Calculated properties

Li8TaNb7O24 (R3), Ti on Nb's site, site 9b at 0.17 0.83 0.11 by hybrid DFT (HSE06) (remark: further charges may be stable) → transition level above valence band (+3/+2) 1.29 eV, transition level below conduction band (+3/+2) 3.84 eV, transition level above valence band (+2/-1) 1.34 eV, transition level below conduction band (+2/-1) 3.78 eV
PtB2S4O16 (P-1), (-111) surface, ending in O (out of BO) over O, B (out of BO) and 4 O by r2SCAN+rVV10 → tensile surface stress averaged over directions 0.6 N/m
ScAuGe (P63mc), (10-12) surface plane, top layer Au, then Ge and 2 Sc by DFT (r2SCAN) → work function 4.05 eV
InAl2As3 (Cc), As on Al's site, site 4a at 0.0 0.42 1 by r2SCAN+rVV10 with HSE06 band edges → zero phonon line (hole capture at charge 0) 1.04 eV, relaxation energy (hole capture at charge 0) 0.14 eV, mean phonon energy (hole capture at charge 0) 28 meV, lower bound on the Huang Rhys factor (hole capture at charge 0) 4.8, classical barrier to nonradiative capture (hole capture at charge 0) 1.53 eV, emission peak if radiative (hole capture at charge 0) 0.91 eV
V3Mo3Sb2 (R32), (01-12) surface plane, top layer Sb, then VMo by DFT (r2SCAN) → work function 4.42 eV
Rb2TbScTe4 (P2/m), scandium vacancy by r2SCAN+rVV10 with HSE06 band edges (remark: further charges may be stable) → zero phonon line (electron capture at charge -2) 0.76 eV, relaxation energy (electron capture at charge -2) 0.27 eV, mean phonon energy (electron capture at charge -2) 15 meV, lower bound on the Huang Rhys factor (electron capture at charge -2) 17.9, classical barrier to nonradiative capture (electron capture at charge -2) 0.23 eV, emission peak if radiative (electron capture at charge -2) 0.49 eV
C14 NbFe2, neutral niobium vacancy, Nb-rich by DFT (r2SCAN) → defect formation energy 3.28 eV
SrHPO3·H2O (P21/c) by r2SCAN+rVV10 → layer thickness between outermost nuclei 5.90 Å, layer spacing in the crystal 7.03 Å, shortest contact between layers 1.71 Å
diamond cubic elemental silicon (Fd-3m), tin at a substitutional site adjacent to an interstitial chlorine atom by DFT (r2SCAN) (remark: Sn_Si–Cl_i(+1) is lower with its parts further apart) → binding energy (positive if they attract) (Sn_Si(0) + Cl_i(+1) → Sn_Si–Cl_i(+1)) -0.11 eV
face-centered cubic samarium metal, (110) surface plane, top layer Sm, then Sm by DFT (r2SCAN) → outer atoms move out from slab middle (Sm) -0.09 Å
Y4Rh3Zn (Pmmm), (011) surface, ending in half a plane of YZn over YRh by DFT (r2SCAN) → tensile surface stress averaged over directions 0.3 N/m
Sc2(SeO3)3 (scandium(III) selenite) (P63/m), substitutional sulfur on the oxygen site, site 12i at 0.17 0.75 0.58 by r2SCAN with HSE06 band edges (remark: further charges may be stable) → unpaired electrons (charge +4) 0.00, unpaired electrons (charge +3) 1, unpaired electrons (charge +2) 0.00, unpaired electrons (charge 0) 0.00, unpaired electrons (charge -2) 0.00